{"formula": "barium titanium lead oxide (Ba2TiPbO6)", "sg": "Amm2", "xc": "r2SCAN+rVV10", "ΔE_f [eV atom⁻¹]": -2.72}
{"formula": "AgIn", "sg": "C2/m", "case": "-2.4% biaxial strain in the (001) plane", "xc": "r2SCAN", "remark": "without LO-TO splitting", "ω_max(Γ) [cm^-1]": 158}
{"formula": "ordered Sn0.25Si0.75C", "sg": "P-43m", "case": "+1.6% [111] uniaxial strain, lateral dimensions fixed", "xc": "r2SCAN", "remark": "without LO-TO splitting", "ω_max(Γ) [cm^-1]": 795}
{"formula": "LaZnSbSe", "sg": "P4/nmm", "xc": "SevenNet-l3i5 (machine-learned potential)", "remark": "doubtful: it relaxed to a cell whose proportions differ from the given one's by over 8%", "volume per atom [Å³ per atom]": 25.8}